Computed values

| Crystal | System | Method | Ionization potential [eV] |
|---|---|---|---|
| Ge2TeSe | sheet | HSE03 | 4.52 |